First-principles data

(2×1) reconstruction of clean Si(001), band of the scissor of SiH2 bonded to C and Ge (one mode per cell) at the reacting site after the step SiH3CH3(g) → SiH2CH3* + H* (at neighbouring atoms of two dimers in one row (bare Ge and bare Ge)), computational cell 2.4 nm² in area; DFT (PBEsol) (remark: the product may have lower forms); vibrational frequency in the harmonic approximation 887 cm-1
monoclinic HfO2 [P21/c], vacancy of Hf next to interstitial H, charge -1, at a 3-fold site of O, C1 symmetry, local vibrational mode: the 3rd highest of 3, shared by the defect's O and H; RPBE at r²SCAN's lattice (remark: its lab check passed, but had no case like this; the structure may be metastable in r2SCAN; the structure changed as it relaxed); vibrational frequency in the harmonic approximation 857 cm-1